DFT results

At the DFT-PBEsol level, GeAs (P4/mmm) shows a volume per atom of 19.3 Å^3/atom.